Simulation summary

Q: What does r²SCAN give for Sc at the Ga position complexed with Zn at the Ga position (Sc_Ga–Zn_Ga) in GaN (gallium mononitride) (defect charge of -1)?
A: The Bader charge of N (one atom 1.2 Å from the defect's centre) is -1.65 e, the Bader charge of N (one atom 2.2 Å from the defect's centre) is -1.67 e, the Bader charge of N (mean over 2 atoms 2.6 Å from the defect's centre) is -1.61 e, the Bader charge of Ga (one atom 2.8 Å from the defect's centre) is 1.61 e, the Bader charge of N (mean over 2 atoms 3.2 Å from the defect's centre) is -1.67 e and the Bader charge of N (one atom 3.5 Å from the defect's centre) is -1.61 e.

Q: What does r²SCAN on r²SCAN+rVV10 geometries give for an N atom (bonded to 2 C and Sn, and to Hf of the surface; one of 2 alike) of intact adsorbed Sn(NMe2)4 on OH-terminated m-HfO2(-111) (terminal OH: 2.3 nm⁻², bridging OH: 2.3 nm⁻²) (surface coverage 0.76 nm⁻²) (remark: at best metastable, as a reacted form is lower)?
A: The Bader charge of N (ground state) is -1.26 e, the Bader charge of N (with the core hole, counting its charge) is -1.19 e, the adsorbate's gain of Bader electrons with the core hole (which overstates the charge transfer) is 0.19 and the range of the initial-state N 1s shifts over the like atoms (highest less lowest) is 0.17 eV.

Q: What does r²SCAN on r²SCAN+rVV10 geometries give for an N atom (in a molecule with no bond to the surface; bonded to C and Mo; one of 2 alike) of intact adsorbed Mo(NtBu)2(NMe2)2 on NH2- and NH-covered beta-phase Si3N4(0001) (6.0 and 6.0 per nm², respectively) (surface coverage 0.67 nm⁻²)?
A: The Bader charge of N (ground state) is -1.19 e, the Bader charge of N (with the core hole, counting its charge) is -1.10 e, the adsorbate's gain of Bader electrons with the core hole (which overstates the charge transfer) is 0.06 and the range of the initial-state N 1s shifts over the like atoms (highest less lowest) is 0.27 eV.

Task: estimate the r²SCAN result for Be at the B position complexed with C at the B position (Be_B–C_B) in h-boron nitride (space group P63/mmc) (using measured cell parameters, net charge 0).
Answer: Bader charge of N (one atom 3.1 Å from the defect's centre) -2.21 e, Bader charge of B (mean over 3 atoms 3.3 Å from the defect's centre) 2.22 e, Bader charge of B (one atom 3.4 Å from the defect's centre) 2.22 e and Bader charge of B (mean over 2 atoms 3.8 Å from the defect's centre) 2.22 e